Simulation summary

MACE-MPA-0 (machine-learned potential) predicts that MgY2CrB [P4/mmm] has an arithmetic mean of the Voigt and Reuss shear moduli of 30.02 GPa, an E_VRH of 76.77 GPa, a second-order elastic constant C11 of 119.8 GPa, a second-order elastic constant C12 of 27.01 GPa, a second-order elastic constant C13 of 29.83 GPa and a second-order elastic constant C33 of 107.3 GPa. PBEsol gives open-framework Si (Si24) [Cmcm] an arithmetic mean of the Voigt and Reuss shear moduli of 46.48 GPa, an E_VRH of 117.2 GPa, a Poisson's ratio (Voigt–Reuss–Hill average) of 0.261, a H_V (empirical estimate) of 7.019 GPa, a polycrystalline P-wave velocity of 8.147 km s⁻¹ and a transverse elastic wave velocity in the polycrystal of 4.636 km s⁻¹. When Si (Fd-3m) is measured, the shear modulus is 64.1 GPa, the longitudinal speed of sound is 8430 m/s and the transverse speed of sound is 5.35 km/s (298 K, isotropic average from elastic moduli). When Si (cubic, Fd-3m) is measured, the Knoop hardness is 1150 kgf/mm² (298 K). When Si (diamond cubic, Fd-3m) is measured, the Poisson's ratio is 0.28 (300 K, (100) orientation). When Si (phase not stated) is measured, the Young's modulus is 164 GPa (polycrystal, indentation modulus, as-grown fluidized-bed granules, nanoindentation). r2SCAN+rVV10 predicts that TlAlSe2 [I4/mcm] has an arithmetic mean of the Voigt and Reuss shear moduli of 18.26 GPa, an E_VRH of 46.74 GPa, a second-order elastic constant C11 of 54.22 GPa, a second-order elastic constant C12 of 21.55 GPa, a second-order elastic constant C13 of 18.63 GPa and a second-order elastic constant C33 of 102.7 GPa. PET-OMAD-S (machine-learned potential) predicts that tetragonal HfPt2 [I4/mmm, no. 139] has an arithmetic mean of the Voigt and Reuss shear moduli of 57.85 GPa, an E_VRH of 158.5 GPa, a second-order elastic constant C11 of 239.0 GPa, a second-order elastic constant C12 of 204.6 GPa, a second-order elastic constant C13 of 158.6 GPa and a second-order elastic constant C33 of 304.9 GPa. PET-OMat-S (machine-learned potential) gives trigonal Pu2TaRh9 [P-3m1, no. 164] an arithmetic mean of the Voigt and Reuss shear moduli of 87.07 GPa, an E_VRH of 232.1 GPa, a highest phonon frequency at q = 0 for the cell used in the calculation of 215.3 cm-1, a ΔE_mix vs. Pm-3m PuRh3 and Pm-3m TaRh3 of 142.0 meV/atom, a Poisson's ratio (Voigt–Reuss–Hill average) of 0.333 and a polycrystalline P-wave velocity of 4.970 km s⁻¹. PET-OMat-S (machine-learned potential) gives tetragonal Cs2YbBr4 [I4/mmm, no. 139] an arithmetic mean of the Voigt and Reuss shear moduli of 3.84 GPa, an E_VRH of 10.52 GPa, a second-order elastic constant C11 of 31.51 GPa, a second-order elastic constant C12 of 7.67 GPa, a second-order elastic constant C13 of 5.11 GPa and a second-order elastic constant C33 of 23.36 GPa. MACE-MPA-0 (machine-learned potential) predicts that monoclinic Mn2Fe4PdPtCo4 [C2/m, no. 12] has an arithmetic mean of the Voigt and Reuss shear moduli of 45.97 GPa, an E_VRH of 126.9 GPa, a highest phonon frequency at q = 0 for the cell used in the calculation of 279.6 cm-1, a Poisson's ratio (Voigt–Reuss–Hill average) of 0.380, a polycrystalline P-wave velocity of 5.009 km s⁻¹ and a transverse elastic wave velocity in the polycrystal of 2.205 km s⁻¹. PET-OMat-S (machine-learned potential) predicts that tetragonal ScHfP2 [I4_1/amd, no. 141] has an arithmetic mean of the Voigt and Reuss shear moduli of 75.23 GPa, an E_VRH of 186.5 GPa, a second-order elastic constant C11 of 291.2 GPa, a second-order elastic constant C12 of 35.94 GPa, a second-order elastic constant C13 of 35.25 GPa and a second-order elastic constant C33 of 277.9 GPa. MACE-MPA-0 (machine-learned potential) gives tetragonal La2FeZnC [P4/mmm, no. 123] an arithmetic mean of the Voigt and Reuss shear moduli of 34.12 GPa, an E_VRH of 88.90 GPa, a second-order elastic constant C11 of 134.7 GPa, a second-order elastic constant C12 of 42.39 GPa, a second-order elastic constant C13 of 31.96 GPa and a second-order elastic constant C33 of 201.4 GPa. PET-OMat-S (machine-learned potential) predicts that trigonal Rh5Co7 [P3m1, no. 156] has an arithmetic mean of the Voigt and Reuss shear moduli of 105.7 GPa, an E_VRH of 261.3 GPa, a second-order elastic constant C11 of 322.3 GPa, a second-order elastic constant C12 of 92.27 GPa, a second-order elastic constant C13 of 78.72 GPa and a second-order elastic constant C33 of 341.0 GPa. PET-OMat-S (machine-learned potential) predicts that orthorhombic Rb2ZrSb2 [Ibam, no. 72] has an arithmetic mean of the Voigt and Reuss shear moduli of 5.71 GPa, an E_VRH of 15.18 GPa, a highest phonon frequency at q = 0 for the cell used in the calculation of 234.2 cm-1, a Poisson's ratio (Voigt–Reuss–Hill average) of 0.330, a polycrystalline P-wave velocity of 2.449 km s⁻¹ and a transverse elastic wave velocity in the polycrystal of 1.234 km s⁻¹. PBEsol gives Cs2AuAs [Cmcm] an arithmetic mean of the Voigt and Reuss shear moduli of 6.15 GPa, an E_VRH of 16.53 GPa, a Poisson's ratio (Voigt–Reuss–Hill average) of 0.344, a polycrystalline P-wave velocity of 2.013 km s⁻¹, a transverse elastic wave velocity in the polycrystal of 0.981 km s⁻¹ and a Debye temperature from elastic constants of 100.4 K. PET-OMat-S (machine-learned potential) predicts that monoclinic ordered Al0.375In0.625P [C2/m, no. 12] has an arithmetic mean of the Voigt and Reuss shear moduli of 20.21 GPa, an E_VRH of 54.93 GPa, a highest phonon frequency at q = 0 for the cell used in the calculation of 336.5 cm-1, a Poisson's ratio (Voigt–Reuss–Hill average) of 0.359, a polycrystalline P-wave velocity of 4.424 km s⁻¹ and a transverse elastic wave velocity in the polycrystal of 2.077 km s⁻¹. PET-OMAD-S (machine-learned potential) predicts that InGa3Al4Sb4As4 [P1] has an arithmetic mean of the Voigt and Reuss shear moduli of 30.19 GPa, an E_VRH of 76.65 GPa, a highest phonon frequency at q = 0 for the cell used in the calculation of 339.3 cm-1, a ΔE_mix vs. C2 InGa3Al4As8 and C2 InGa3Al4Sb8 of 23.41 meV/atom, a Poisson's ratio (Voigt–Reuss–Hill average) of 0.269 and a H_V (empirical estimate) of 4.559 GPa. MACE-MPA-0+D3(BJ) (machine-learned potential) predicts that Lu2S3O [Cm] has an arithmetic mean of the Voigt and Reuss shear moduli of 24.92 GPa, an E_VRH of 66.86 GPa, a ΔE_mix vs. C2/m LuO2 and C2/m LuS2 of 140.4 meV/atom, a Poisson's ratio (Voigt–Reuss–Hill average) of 0.341, a polycrystalline P-wave velocity of 3.979 km s⁻¹ and a transverse elastic wave velocity in the polycrystal of 1.954 km s⁻¹. MACE-MPA-0 (machine-learned potential) predicts that monoclinic ordered CsRhSe0.5S1.5 [Cm, no. 8] has an arithmetic mean of the Voigt and Reuss shear moduli of 29.53 GPa, an E_VRH of 76.17 GPa, a highest phonon frequency at q = 0 for the cell used in the calculation of 297.2 cm-1, a ΔE_mix vs. R-3m CsRhSe2 and R-3m CsRhS2 of 6.296 meV/atom, a Poisson's ratio (Voigt–Reuss–Hill average) of 0.290 and a polycrystalline P-wave velocity of 4.208 km s⁻¹.